DFT results

According to hybrid DFT (HSE06), Zr6O2N (Pnnm) has a calculated band gap of 0.00 eV.
According to r2SCAN+rVV10, Sr₂MgBi₂ (Cmc2₁, orthorhombic) has a bulk modulus of 31 GPa.
According to r2SCAN with spin–orbit coupling, Ruddlesden-Popper Ba₂ZrO₄ has a valence spin splitting of 0.00 meV, a valence spin splitting coefficient α of 0.00 eV Å, a conduction spin splitting of 0.00 meV and a conduction spin splitting coefficient α of 0.00 eV Å.
At the DFT (r2SCAN) level, Ir₂Te₃ (R-3c, rhombohedral) shows an electrons per atom (filled shells, Ir 5d) of 7.9, a band centre from the Fermi level (filled shells, Ir 5d) of -3.25 eV, an electrons per atom (filled shells, Te 5s) of 1.8, a band centre from the Fermi level (filled shells, Te 5s) of -12.48 eV, an electrons per atom (filled shells, Te 5p) of 4.1 and a band centre from the Fermi level (filled shells, Te 5p) of -4.34 eV.
According to DFT (r2SCAN), SrCaAu₂Ge₂ (P-3m1, trigonal) has a wavelength (dip in reflectance) of 560 nm and a reflectance (dip in reflectance) of 46 %.
At the r2SCAN+U level, MnIn2GeO6 (R3) shows a formation energy of -1.93 eV per atom.
At the DFT (r2SCAN) level, ZrAgZn₁₄ (Amm2, orthorhombic) shows a plasma frequency of 4.70 eV, a rms Fermi velocity of 7.44 ×10⁵ m/s, a resistivity times mean free path of 18.4 ×10⁻¹⁶ Ω m², a lowest plasma frequency of 4.22 eV, a highest plasma frequency of 5.21 eV and a resistivity times mean free path along best axis of 16.7 ×10⁻¹⁶ Ω m².
According to DFT (r2SCAN), LaWON₂ (P2₁/c, monoclinic) has a states at the Fermi level of 0.13 per eV per atom.